Relaxed structures from a DFT study of the aqueous cleavage of the Si-Ge bond of Si(GeH3)2(OH)-GeH3 (a cluster model of SiGe) by NH2O⁻; 3 further explicit waters

They can include metastable forms and fragments. Learned potentials proposed many of the starting structures.

The reactants' complex (3 Ge, 18 H, 1 N, 5 O and 1 Si atoms, charge -1, singlet), relaxed in B3LYP-D4 in a continuum of water:
28
pbc="F F F"
O 0.658 0.581 -0.356
Si 0.084 -0.138 0.978
Ge 1.692 -0.107 2.769
Ge -1.89 0.948 1.826
Ge -0.504 -2.445 0.636
O 1.307 -0.931 -2.375
N 0.083 -1.381 -2.957
O -0.882 2.426 -1.436
O -2.245 0.097 -2.342
O 2.952 1.926 -0.15
H 2.089 1.425 -0.212
H 1.117 -0.703 4.076
H 2.16 1.332 3.099
H 2.968 -0.916 2.429
H -1.669 2.467 2.031
H -3.109 0.801 0.884
H -2.312 0.367 3.198
H -0.922 -3.116 1.967
H 0.675 -3.273 0.067
H -1.687 -2.624 -0.345
H 0.015 -2.383 -2.75
H 0.224 -1.317 -3.97
H -0.268 1.764 -0.993
H -1.304 2.902 -0.705
H -1.894 0.958 -2.031
H -1.427 -0.437 -2.527
H 1.035 -0.337 -1.606
H 3.054 2.113 0.795

The products' complex (3 Ge, 18 H, 1 N, 5 O and 1 Si atoms, charge -1, singlet), relaxed in B3LYP-D4 in a continuum of water:
28
pbc="F F F"
O -0.9 0.202 0.771
Si 0.08 -1.019 0.476
Ge 2.096 -0.361 -0.677
Ge -0.976 -2.842 -0.681
Ge -1.049 1.62 -2.768
O 0.591 -1.858 1.866
N 1.409 -1.093 2.774
O -3.454 -0.018 0.143
O 2.117 1.676 2.465
O -0.048 2.653 0.966
H -0.013 2.563 -2.134
H 2.234 1.164 -0.886
H 3.379 -0.828 0.057
H 2.161 -0.999 -2.088
H -2.125 -3.478 0.139
H -1.587 -2.393 -2.028
H 0.021 -3.982 -1.007
H -1.19 1.96 -4.264
H -2.41 1.81 -2.078
H -0.587 0.163 -2.619
H 2.256 -1.656 2.899
H 0.914 -1.136 3.67
H -3.511 0.343 -0.754
H -2.482 0.067 0.38
H 1.401 2.088 1.932
H 1.862 0.723 2.517
H -0.393 1.707 0.856
H 0.204 2.926 0.072

An intermediate (3 Ge, 18 H, 1 N, 5 O and 1 Si atoms, charge -1, singlet), relaxed in B3LYP-D4 in a continuum of water:
28
pbc="F F F"
O 1.714 0.2 0.142
Si 0.174 0.011 0.868
Ge -1.628 1.599 0.668
Ge -0.267 -1.913 2.254
Ge 0.998 1.315 2.964
O -0.403 -0.76 -0.671
N 0.328 -1.862 -1.22
O -0.963 0.745 -2.84
O 1.704 1.555 -2.328
O -0.687 -2.008 -3.8
H 2.413 0.528 0.724
H -2.813 1.236 -0.268
H -1.095 2.969 0.173
H -2.239 1.868 2.067
H -0.77 -3.185 1.515
H -1.363 -1.556 3.289
H 0.965 -2.357 3.084
H 1.011 2.882 2.873
H 2.466 1.012 3.435
H 0.178 1.077 4.276
H 0.191 -2.658 -0.587
H 1.323 -1.616 -1.163
H -0.839 0.211 -2.009
H -1.679 1.364 -2.636
H 0.781 1.385 -2.614
H 1.76 1.09 -1.465
H -0.287 -2.054 -2.885
H -0.972 -1.079 -3.848

An intermediate (3 Ge, 18 H, 1 N, 5 O and 1 Si atoms, charge -1, singlet), relaxed in B3LYP-D4 in a continuum of water:
28
pbc="F F F"
O -0.679 -1.045 -0.438
Si 0.803 -0.398 -0.106
Ge 1.817 -1.38 1.828
Ge 2.12 -0.561 -2.099
Ge -2.31 -1.542 2.363
O 0.67 1.217 0.379
N 0.204 2.163 -0.603
O -0.541 1.834 2.856
O -0.457 1.782 -3.324
O -2.061 -0.469 -2.821
H -1.268 -1.226 0.371
H 3.295 -0.942 1.924
H 1.107 -0.979 3.135
H 1.785 -2.917 1.704
H 1.275 -0.969 -3.321
H 2.813 0.783 -2.404
H 3.219 -1.626 -1.9
H -2.124 -0.377 3.451
H -1.841 -2.706 3.351
H -3.872 -1.728 2.645
H 0.873 2.937 -0.543
H -0.675 2.524 -0.218
H -1.088 1.048 3.037
H -0.079 1.612 2.022
H -0.143 1.854 -2.385
H 0.33 1.525 -3.829
H -1.542 0.319 -3.095
H -1.632 -0.733 -1.98

A reactant or product on its own (2 Ge, 9 H, 1 N, 2 O and 1 Si atoms, singlet), relaxed in B3LYP-D4 in a continuum of water:
15
pbc="F F F"
N -0.004 2.06 1.315
O -0.879 0.977 0.909
Si -0.015 -0.325 0.293
O 0.821 -1.107 1.498
Ge 1.502 0.464 -1.384
Ge -1.726 -1.821 -0.437
H -0.403 2.888 0.862
H -0.188 2.176 2.316
H 1.681 -0.752 1.773
H 0.91 1.683 -2.121
H 1.774 -0.638 -2.429
H 2.857 0.877 -0.771
H -2.649 -2.223 0.732
H -1.095 -3.099 -1.023
H -2.584 -1.159 -1.534
